titanium aluminum nitride TiAlN$_2$ (space group I4$_1$/amd), V_Ti–P complex, P next to 3 N, one Al atom moved from its own site to a site of Ti | DFT (r2SCAN) | smallest ħω of the three localized P modes in a rigid host lattice: 47 meV | P LVM energy (middle of 3 modes, fixed host): 49 meV | highest vibrational mode energy ħω of P (host atoms fixed): 50 meV